| crystal | system | method | remark | result |
|---|---|---|---|---|
| tetragonal (P42/nmc) Hf0.5Zr0.5O2 with Si on 6.25% of the cation sites and uncompensated vacancies on 1.56% of the O sites | stress-free, one quasi-random Hf15Zr15Si2O63 cell | GGA-PBEsol | not checked against measurements; the tetragonal cell is distorted, and is tetragonal only on average; the cell is held, and may deform if free | ⟨ε∞⟩ 5.47 |
| amorphous multicomponent oxide with In, Ga and Zn cations in a mole ratio of 2:2:1 | O atom (bonded to 3 In and 1 Zn at 2.02 to 2.28 Å), defect-free quenched configuration #7 | r2SCAN meta-GGA | such values missed their lab check; a learned potential made the glass | C_Q(¹⁷O) -2.10 MHz; η (EFG) 0.61 |
| the gas-phase dissociative electron attachment e⁻ + COF2 → CF2⁻ + O | - | ωB97M-V//ωB97X-D3(BJ) | not checked against measurements | thermochemical threshold Eth(0 K) 6.59 eV |
| one Ta atom on free-standing pristine monolayer 1H-MoS2 | where it lands | r2SCAN+rVV10 | - | q_Bader(Ta) 1.39 e; Hirshfeld moment on Ta 0.78 Bohr magnetons; total spin magnetic moment 1 Bohr magnetons; shortest Ta–S interatomic distance 2.22 Å; shortest Ta–Mo interatomic distance 3.13 Å |
| reaction Ru(Cp)* → Ru(cyclo[CCHCHCHCH])* + H* on Ru(0001) precovered with 3.9 N per nm² | supercell area of 1.02 nm² | rev-vdW-DF2 | this method missed its lab check on clean surfaces' barriers; the layer rearranges into a higher form than its reference, and a lower one may exist; the search may have missed a lower arrangement of the layer | reaction barrier measured from the adsorbed reactant 1.16 eV; reverse barrier referenced to the products adsorbed separately 0.46 eV |
| intermediate of the gas-phase ligand exchange Mo(N(CH3)2)4 + Al(CH3)2Cl → Mo(N(CH3)2)3Cl + Al(N(CH3)2)(CH3)2 | singlet state, old and new bonds both present | ωB97X-D3(BJ) | - | Al–N distance (bond formed in the reaction) 1.94 Å; aluminum-nitrogen bond order from Mayer analysis for the bond that the reaction forms 0.56 |
| Si(111) with one H on each top Si atom | etch step (*Si)3SiBr + Br(g) → (*Si)2SiBr2 + *Si• (Br• breaking the Si-Si back bond), 1.15 nm² supercell | HSE06-D3(BJ)//r2SCAN+rVV10 | this method missed its lab check on barriers; a barrierless path may exist; its electronic state is in doubt; semilocal DFT tends to lower or remove radicals' barriers; the etchant has already bound at the start; the saddle may be that of another motion | reaction barrier with respect to the path's starting point 0.55 eV; overall activation barrier (maximum energy increase from any state to a subsequent one) 0.60 eV |
| a-Al₂O₃ with an OH site density of 7.2 sites/nm² | reaction O-H* + MoO2Cl2 → O-MoO2Cl* + HCl at a full inhibitor layer of methanesulfonic acid (bound by MeSO3H + OH* → CH3SO3* + H2O; 3.6 per nm²), 1.11 nm² surface unit cell, gas-phase pressure of 10 Pa | transition-state theory on HSE06-D3(BJ)//r2SCAN+rVV10 | not checked against measurements; one patch of a glass that a learned potential made; the slab has a lower form; with estimated vibrations | log10[k(400 °C)/s⁻¹] for the adsorbed precursor state reacting -2.5 |
| Mo-doped polar orthorhombic (Pca2_1) HfO₂ with Mo on 12.5% of the cation sites and compensating vacancies on 6.25% of the cation sites | stress-free, one Hf₂₆Mo₄O₆₄ SQS, most favourable unconstrained ferroelectric reversal path identified in a cell of 32 f.u. | GGA-PBEsol | not checked against measurements; the path passes a structure below both polar states; the saddle is unconfirmed | ferroelectric switching energy barrier 22.7 meV per formula unit |
| atomic molybdenum adsorbed on the Si-terminated (112) surface of tetragonal MoSi₂ with 7.3 preadsorbed silicon atoms per nm² | supercell area of 1.24 nm² | rev-vdW-DF2 | the search may have missed a lower arrangement of the layer | net QTAIM charge on the adsorbate 0.13 e; work-function difference between the surface with and without the adsorbate 0.05 eV; highest adsorbate normal-mode frequency (harmonic approximation) 219 cm^-1 |
| gas-phase reaction HfCpCl3 + cyclo[NHSiH2NHSiH2] → Hf(NHSiH2NHSiH2(cyclo[CHCHCHCHCH]))Cl3 | second reactant: a molecular model of a silazane ring of two Si; surface modeled: silicon nitride | ωB97X-D3(BJ) | another of the model's groups binds in the highest saddle, which may lie too low; a structure keeps a stray imaginary mode | S(TS) − S(separated reactants) at 298 K and 1 bar on the singlet spin surface -209.2 J/(mol K); zero-point vibrational energy contribution to the enthalpy of activation from separated reactants along the singlet path 7.3 kJ mol⁻¹ |
| InGaZnO₄ in the amorphous phase | Zn atom (bonded to 3 O; 2.81 Å from the defect) at an O vacancy holding two H (charge +2; as one H on metal and a hydroxyl; the missing O was bonded to 2 Ga and 1 Zn; nearest metals Ga at 2.0 Å, Zn at 2.1 Å, Ga at 2.5 Å, Ga at 3.1 Å and In at 3.4 Å) | r2SCAN meta-GGA | not checked against measurements; a learned potential made the glass; without the cell's charged background, about 0.2 eV higher per unit of positive charge; with the core hole its sign may differ | initial-state Zn 1s binding energy relative to the average for zinc in the defect-free film 0.94 eV; ΔEB(Zn 1s, initial state) with respect to the same site in the defect-free cell 0.14 eV |